Calculated properties

perovskite Ti$_3$AlN, antimony dissolved at low concentration | r²SCAN (remark: it replaces Al) | enthalpy of solution at saturation: 1.33 eV | solute-induced volume change: 3.6 Å³ per solute atom
Rb$_3$Pr$_3$P$_4$S$_{16}$ (space group P$\bar{1}$), F dopant on a S site, on the 2i (0.27, 0.08, 0.7) site | r²SCAN+rVV10 with HSE06 band edges | zero-phonon energy for electron capture at a centre of charge 0: 1.89 eV | relaxation energy for electron capture in charge state 0: 1.08 eV | average vibrational quantum for electron capture by a centre of charge 0: 35 meV | classical CC-diagram barrier to nonradiative electron trapping by a defect of charge 0: 0.15 eV | peak emission energy E$_{em}$ for electron capture at charge 0 (if radiative): 0.81 eV | PL FWHM (300 K, electron capture, initial charge 0): 0.60 eV
β-Ga2O3 (space group C2/m), Ca on Ga's site next to N on O's site | HSE | (−/2−) charge transition level above the VBM: 2.94 eV | (−/2−) charge transition level below the CBM: 1.24 eV
MgCdTe$_2$ (space group Cm), Te vacancy, at (0.31, 0, 0.44), Wyckoff 2a | r²SCAN+rVV10 with HSE06 band edges | number of unpaired electrons in the +2 charge state: 0.00 | number of unpaired electrons in the 0 charge state: 0.00 | number of unpaired electrons in the -1 charge state: 1 | number of unpaired electrons in the -2 charge state: 0.00
alpha-Mg$_3$N$_2$, Mg diffusing interstitially, ion charge: 2, path: the easiest | r²SCAN on a learned potential's paths | migration barrier: 1.50 eV
β-Si$_3$N$_4$, B dopant on a Si site paired with a B dopant on a Si site | HSE (remark: the host may rearrange around B_Si–B_Si(+1); the host may rearrange around B_Si–B_Si(0)) | (+/0) charge transition level above the VBM: 0.52 eV | (+/0) charge transition level below the CBM: 5.25 eV
chalcopyrite ZnGeSb$_2$ (101) surface, terminated by a half layer of Sb, with Zn, Sb and Ge beneath, from the bulk band edges | HSE | ionisation energy: 4.31 eV
Cs$_2$Ni$_3$S$_4$ (space group P6$_3$/mmc), Ni vacancy, growth conditions most conducive to defect formation | r²SCAN+rVV10 with HSE06 band edges (remark: further charges may be stable) | formation energy ΔE$_f$ with the Fermi level at the center of the bandgap: 1.30 eV
CoSbS$_3$ (space group Pnma), antisite Sb on the Co sublattice, growth conditions most conducive to defect formation | r²SCAN with HSE06 band edges (remark: further charges may be stable) | formation energy ΔE$_f$ with the Fermi level at the center of the bandgap: 0.66 eV
Mg$_4$Ni (310) surface (space group I4/m), Mg-terminated, with Mg beneath | r²SCAN | surface energy: 0.93 J/m²
AgGaSiSe4 (space group I-4), Se vacancy, in the growth that favours it most | r²SCAN+rVV10 with HSE06 band edges | formation energy ΔE$_f$ with the Fermi level at the center of the bandgap: 1.49 eV
CaSn$_x$Zr$_{1-x}$O$_3$ (x = 0.375) (space group Pnma), disordered solid solution | r²SCAN | volume: 12.7 Å3/atom